Q: What does r2SCAN+rVV10 give for a 2-atom Ti cluster on monolayer MoTe2 (lowest flat-lying form) (remark: its magnetic state differs between methods)?
A: The shortest Ti-Ti bond length in the cluster is 2.93 Å, the minimum distance to surface Te atoms is 2.67 Å, the Σq_Bader over the cluster atoms is 1.54 e, the cluster net spin magnetic moment from Hirshfeld analysis is 5.0 μ_B and the cluster/support interaction energy with the isolated cluster kept at its adsorbed geometry (positive for attraction) is 3.22 eV.

Q: What does r2SCAN+rVV10 give for Ti_4 supported on β-Si$_3$N$_4$ (10$\bar{1}$0) with 4.5 NH$_2$ per nm² and 4.5 NH per nm² (lowest-energy non-flat-lying structure)?
A: The shortest Ti-Ti bond length in the cluster is 2.49 Å, the minimum distance to surface N atoms is 2.09 Å, the Σq_Bader over the cluster atoms is 1.43 e, the cluster net spin magnetic moment from Hirshfeld analysis is 3.9 μ_B and the cluster/support interaction energy with the isolated cluster kept at its adsorbed geometry (positive for attraction) is 4.43 eV.

Task: estimate the r2SCAN+rVV10 result for a 3-atom Ti cluster on clean TiSi$_2$(001) in the C54 structure (lowest-energy configuration found, surface reaction allowed) (remark: may include a change of the surface itself; it reacts with the surface, and a lower structure may well be missing; the thin slab distorts; the surface is metastable, as it has a lower form).
Answer: shortest Ti-Ti bond length in the cluster 2.67 Å, minimum distance to surface Si atoms 2.49 Å, Σq_Bader over the cluster atoms 2.74 e, cluster net spin magnetic moment from Hirshfeld analysis 1.0 μ_B and cluster/support interaction energy with the isolated cluster kept at its adsorbed geometry (positive for attraction) 12.84 eV